crystal	case	method	remark	result
gas-phase reaction MoO2Br2 + Si(NH2)4 → MoO2(NHSi(NH2)3)Br + HBr	second reactant: a molecular model of an amino group; surface modeled: silicon nitride	ωB97X-D3(BJ)	the new group bends back onto the metal, which a surface may not allow	Mo-N distance (new bond in the first product) 1.96 Å; Mo-N Mayer bond order (new bond in the first product) 0.96; Hirshfeld charge on the Mo in the first product 0.85 e
reaction 2 Ni(CH2CHCH2)Cp(g) + SiH4(g) → Ni2Si(s) + 2 CpH(g) + 2 CH3CHCH2(g)	-	r2SCAN+rVV10//rev-vdW-DF2	this method missed its lab check, putting depositions too far uphill	electronic reaction energy -3.74 eV; reaction free energy with each gas at 1 bar (200 °C) -4.35 eV; reaction free energy with each gas at 1 bar (300 °C) -4.54 eV; reaction free energy with each gas at 1 bar (400 °C) -4.71 eV
bare Rh(111)	C atom (bonded to 3 H and C) of intact adsorbed BuSH, coverage 1.01 per nm²	PBEsol ΔSCF on r2SCAN+rVV10 geometries	its lab check passed, but had no case like this; at best metastable, as a reacted form is lower	core-level C 1s binding energy (from the Fermi level, calibrated to one measured line) 284.25 eV
HfO2 in the monoclinic P21/c phase, V substituting on 3.12% of cation sites and N on 1.56% of anion sites	stress-free, one quasi-random Hf31VO63N cell	r2SCAN+rVV10	-	density 10.044 g/cm³; effective polar phonon frequency 343 cm-1
reaction Al(CH3)3Cl* + TiCpCl2* → Ti(CH3)CpCl2* + Al(CH3)2Cl* on Al-terminated γ-TiAl(110)	-	r2SCAN+rVV10//rev-vdW-DF2	this method puts whole depositions too far uphill; the energy of spin polarization is rev-vdW-DF2's; the slab's lower magnetic state isn't used	reaction energy (each species adsorbed separately) -0.01 eV
bare Cu(111)	inhibitor layer of pentanenitrile (bound by BuCN → C5H8N* + ½ H2), 1.48 nm² cell	r2SCAN+rVV10	this method missed its lab check on layers' densities and losses; this layer may not form	reaction energy per added molecule (from 4 to 4.7 per nm²) 0.11 eV; reaction energy per added molecule (from 4.7 to 5.4 per nm²) 0.05 eV
amorphous Al2O3 with 7.2 OH per nm²	reaction OH* + MeSH → SMe* + H2O (MeSH = methanethiol), 1.11 nm² cell	ωB97M-V//r2SCAN+rVV10	not checked against measurements; one patch of a glass that a learned potential made; the gaseous product is hardly bound there; the product isn't quite the equation's; the slab has a lower form	reaction energy (from the separated reactants to the adsorbed products) 0.22 eV
N(CH3)3_ads → CH3N(CH2)CH3_ads + H_ads on aluminum-terminated theta-phase CuAl2(001)	-	rev-vdW-DF2	-	C-H distance in the transition state (breaking bond) 1.51 Å; magnitude of the transition state's imaginary frequency (rigid slab) 1168 cm-1; net Bader charge on the adsorbate in the transition state -0.97 e; zero-point correction to the forward barrier -0.21 eV
ZrO2:Si (Pca2₁, Si on 6.25% of cation sites)	(001) film at -2% biaxial strain, one quasi-random Zr30Si2O64 cell, uniform polarization reversal through the tetragonal structure	r2SCAN+rVV10	-	volume per cation site (at the transition state) 32.92 Å³; calculated band gap (at the transition state) 4.39 eV
gaseous In(vinyl)	name: vinylindium	binary-encounter-Bethe (BEB) theory on Hartree-Fock orbitals with an ωB97M-V threshold	not checked against measurements	total electron-impact ionization cross section at 8 eV 0.0792 Å²; total electron-impact ionization cross section at 10 eV 0.714 Å²; total electron-impact ionization cross section at 12 eV 1.58 Å²; total electron-impact ionization cross section at 15 eV 2.95 Å²; total electron-impact ionization cross section at 20 eV 4.93 Å²; total electron-impact ionization cross section at 30 eV 7.42 Å²
P4mm BaTiO3(001) slab between two SrO-terminated SrRuO3(001) electrodes held at the same potential	21 cation planes thick, ending in TiO2, cubic perovskite SrRuO3 strained to fit the film, abrupt single-domain model	TASK on r2SCAN+rVV10 geometries	the same calculation in HSE06 missed its lab check	electron barrier (interface that the polarization points away from) 1.40 eV; electron barrier (interface that the polarization points toward) 0.44 eV; hole barrier (interface that the polarization points away from) 1.20 eV; hole barrier (interface that the polarization points toward) 2.17 eV
Pca2₁ HfO2 with 3.12% Sr on cation sites, compensated by vacancies on 1.56% of O sites	(001) film at -1% biaxial strain, one quasi-random Hf31SrO63 cell, lowest unconstrained path found for polarization reversal in 32 formula units	r2SCAN+rVV10	not checked against measurements; the path passes a structure below both polar states	switching barrier 33.2 meV per formula unit
(101)-oriented α-cristobalite SiO2 capped with 4.9 Cl atoms per nm² of surface	reaction HfCl4 → HfCl3* + Cl* (opening one of the surface's Si-O bonds), 1.63 nm² cell, gas at 10 Pa	transition-state theory on rev-vdW-DF2//r2SCAN+rVV10	this method missed its lab check on sticking probabilities; the product can fall back, so it assumes a further step that takes 1 s	log10 of the net rate per site in s⁻¹, ignoring competing reactions (150 °C) -33.4; log10 of the net rate per site in s⁻¹, ignoring competing reactions (250 °C) -29.5; log10 of the net rate per site in s⁻¹, ignoring competing reactions (350 °C) -26.8; log10 of the net rate per site in s⁻¹, ignoring competing reactions (450 °C) -24.9
[Sn(HO2)(OH)5]²⁻ dissolved in water	octahedral, singlet, ligand bound by 1 O, protonated at O; ligand, in any protonation state: peroxide	ωB97M-V/SMD//B3LYP-D4 with no outer waters	-	intrinsic atomic orbital charge on Sn 1.90 e; intrinsic atomic orbital charge on the HO2 ligand -0.78 e; mean intrinsic atomic orbital charge per hydroxide ligand -0.62 e; intrinsic atomic orbital charge on the most positive H 0.379 e
Ti(N(CH3)2)(NH2) adsorbed on a (100)-oriented TiN substrate with a mixed N/Ti terminating layer	-	r2SCAN+rVV10//rev-vdW-DF2	the same calculation in rev-vdW-DF2 missed its lab check	formation energy (against Ti(s), CH4(g), NH3(g) and H2(g)) -0.12 eV
removal of one neutral oxygen atom from gaseous As(O)H⁻ to leave AsH⁻	-	ωB97M-V//ωB97X-D3(BJ)	not checked against measurements	dissociation energy at 0 K 4.82 eV